Calculated properties

* Cu2CdGeTe2Se2 (C2), Al on Ge's site, in the growth that favours it most: r2SCAN+rVV10 with HSE06 band edges formation energy in the 0 charge state with the Fermi level at the valence band maximum 0.92 eV, formation energy in the -1 charge state with the Fermi level at the valence band maximum 0.96 eV
* Ga7AlO12 (P-1), Cr on Ga's site, site 2i at 0.09 0.09 0.7: r2SCAN with HSE06 band edges number of unpaired electrons (q = +3) 0.00, number of unpaired electrons (q = +2) 1, number of unpaired electrons (q = +1) 2, number of unpaired electrons (q = 0) 3